Simulation summary

At the r2SCAN meta-GGA level, an As-for-S substitution (As_{S}) in a sheet of Hf3Se5S (1 in 4) shows a calculated widest gap near the Fermi level of 0.932 eV and a calculated gap between filled and empty levels of 0.000 eV.

At the DFT (PBEsol) level, a (110) film of FeAl (about 8 Å thick, with Rh for the outermost Al) shows a calculated band gap of 0.0 eV.

At the r2SCAN meta-GGA level, a La-for-Ca substitution (La_{Ca}) in Ca2BiNbO6 (Amm2) (1 in 8) shows a substitution energy of -0.4 eV.

At the PET-OMAD-S+D3(BJ) (machine-learned potential) level, ordered Sc0.5Ga0.5N (10-10) (R-3m) (4.5 Å film) shows a surface energy of 2.9 J/m2.

According to DFT (PBE), scheelite-type barium tungsten oxide (001) (I41/a) (9.7 Å film) has an ionization energy of 6.9 eV.

According to DFT (PBE), a free-standing 2D crystal of 1T-hafnium(IV) selenide (P-3m1) (2 layers) has an electron affinity of 5.0 eV.

According to PW91, Zr2Ag (001) (I4/mmm) (11.9 Å film) has a work function of 3.9 eV.

According to DFT (PBE), a neutral P-on-Ga antisite (P_{Ga}) (next to 2 N and 2 P) in Ga3Al3NP5 (Cm) (36-atom cell, from the pure elements) has a defect formation energy of 1.5 eV.

According to HSE06 hybrid DFT, LiBaBi (11-20) (P-6m2) (12.1 Å film) has an electron affinity of 2.7 eV.

According to DFT (PBE), BaPd2SbBi (010) (Pmm2) (17.1 Å film) has a density of states within about 0.2 eV of the Fermi level of 0.566 states/eV per atom.

At the DFT (PBE) level, a (110)-oriented film of TiNiGe2 (about 10 Å thick (on the ordered crystal's own axes)) shows a work function of 4.5 eV.

At the DFT (PBE) level, Sr2NF (R-3m) shows a mean electron mass of 0.33 m_e.

According to r2SCAN meta-GGA, ordered Na0.5Li0.5C (Imm2) has a density of 1.482 g/cm³, a mean distance to the nearest neighbour of 1.822 Å, a mean distance from Li to its 7 nearest neighbours of 2.596 Å and a mean distance from Na to its 7 nearest neighbours of 2.562 Å.

At the HSE06 hybrid DFT level, a N-for-O substitution (N_{O}) (1-fold site) in Pb2CuTeO6 (I4/m) (1 in 30) shows a calculated gap between filled and empty levels of 0.000 eV, a net spin moment of the cell of 6 μB and a largest spin moment on one atom of 0.771 μB.

At the DFT (PBEsol) level, a neutral Y vacancy in Sc2YN3 (P-3m1) (24-atom cell) shows a mean outward shift of the defect site's first shell of neighbours of 0.135 Å and a largest shift of a host atom of 0.139 Å.

At the r2SCAN meta-GGA level, ordered In0.5Ga0.5Sb0.25P0.75 (Cmm2) shows a volume of 25 Å³/atom.